1. Mg3BN3 (P4/mmm, No. 123): PET-OMAD-S (machine-learned potential) lowest zone-centre optic mode frequency (negative when imaginary) 161.5 cm⁻¹
2. HfMoGe (Pnma), +1% biaxial strain in the (010) plane: SevenNet-0 (machine-learned potential) lowest zone-centre optic mode frequency (negative when imaginary) 57.13 cm⁻¹